Formula  Symmetry  Method  Excess enthalpy over a mechanical mixture of I41/amd BiVO4 and I41/amd LaVO4 [meV atom⁻¹]
LaBiV2O8  I-4m2, no. 119  PBEsol+U  3.317